Computed values

TPSS predicts that WTaMoRu in P4mm (keeping the TiTaMoRu lattice) has an average DOS within approximately ±0.2 eV of the Fermi level of 0.658 states/eV per atom and a Fermi-surface average of vF of 3.676 10⁵ m/s.
GGA-PBEsol predicts that Y₅AsSb₄ in I4/mmm has a volume of 28 Å3/atom.
mBJ predicts that Sr₂AgAs in R-3m has a harmonic average of the effective mass of holes over crystal directions of 1.616 m_e.
HSE predicts that Au3GeBi2 in I4/mmm has a volume of 23 Å3/atom.
r²SCAN gives Ga₄NP₂As in P-4m2 (remark: doubtful) a κL along the c axis at room temperature of 16.05 W/mK.
r²SCAN gives NaAlTe₂ in P-3m1 a harmonic average of the effective mass of holes over crystal directions of 0.385 m_e.
Stillinger-Weber (force field) predicts that wurtzite ZnS in P63mc (+6.75% shear strain between [0001] and [11-20]) has a strain-induced change in total energy of 6.619 meV per atom and a τ of 1.775 GPa.
GGA-PBEsol gives BaCaNi in P21/m a volume of 33 Å3/atom.
DFT-LDA gives YScCS in P-6m2 an average DOS within approximately ±0.2 eV of the Fermi level of 0.076 states/eV per atom.
LDA+U predicts that monoclinic double perovskite Sr₂CrSbO₆ in C2/m has a net magnetic moment μ of 0.3 μ_B/atom.
HSE predicts that BaRhZn2 in R-3m (remark: without LO-TO splitting) has a highest phonon wavenumber at q = 0 (without LO–TO splitting) of 190 cm-1.
GGA-PBEsol gives MgLaScCd in Imm2 a theoretical band-gap energy of 0.0 eV.
rev-vdW-DF2 predicts that Ga₄NP₂Bi in Pmm2 has a ΔHf of -0.1 eV per atom.
GGA-PBEsol gives KZnP in P63/mmc a ΔHf of -0.5 eV per atom.
HSE predicts that zinc-blende SiGe in F-43m (+3.6% uniaxial strain along [001], other dimensions held) has a theoretical band-gap energy of 0.9 eV. In experiments on Si0.5Ge0.5 (alloy, amorphous), the optical gap is 1.43 eV (film, hydrogenated a-Si,Ge:H, about 50 at.% Ge, magnetron sputtered, Tauc plot).
HSE predicts that WCo₂ in Fd-3m (keeping the TaCo₂ lattice) (remark: without LO-TO splitting) has a highest phonon wavenumber at q = 0 (without LO–TO splitting) of 369 cm-1.